crystal  space group  lab value  theory  result
NiAs-type MgTe  P63/mmc  -  HSE06 hybrid DFT  electronic permittivity 7.75; refractive index 2.78; birefringence 0.019; reflectance below the gap 0.222; electronic polarisability 8.60 Å³ per formula unit
KHC3O2  P2_1/c, No. 14  -  r2SCAN meta-GGA  electronic permittivity 2.81; ionic permittivity 2.14; refractive index 1.68; birefringence 0.239; reflectance below the gap 0.064; electronic polarisability 8.04 Å³ per formula unit
SnHgK2Se4  I-42m, No. 121  -  HSE06 hybrid DFT  electronic permittivity 5.74; refractive index 2.40; birefringence 0.448; reflectance below the gap 0.169; electronic polarisability 32.8 Å³ per formula unit
Mn2Rb3Cl7  I4/mmm, No. 139  -  HSE06 hybrid DFT  electronic permittivity 2.79; refractive index 1.67; birefringence 0.022; reflectance below the gap 0.063; electronic polarisability 29.4 Å³ per formula unit
NiTm2BaO5  Pnma, No. 62  -  HSE06 hybrid DFT  electronic permittivity 4.13; refractive index 2.03; birefringence 0.021; reflectance below the gap 0.116; electronic polarisability 14.4 Å³ per formula unit
ZrCa2F8  I-42m, No. 121  -  HSE06 hybrid DFT  electronic permittivity 2.19; refractive index 1.48; birefringence 0.010; reflectance below the gap 0.037; electronic polarisability 10.3 Å³ per formula unit
Mg2MnO5B  Pbam, No. 55  refractive index = 1.99 (fredrikssonite, at 589 nm, greatest principal value)  HSE06 hybrid DFT  electronic permittivity 3.45; refractive index 1.86; birefringence 0.192; reflectance below the gap 0.090; electronic polarisability 9.16 Å³ per formula unit
CrCsP2S7  C2, No. 5  -  HSE06 hybrid DFT  electronic permittivity 4.39; refractive index 2.10; birefringence 0.463; reflectance below the gap 0.125; electronic polarisability 36.4 Å³ per formula unit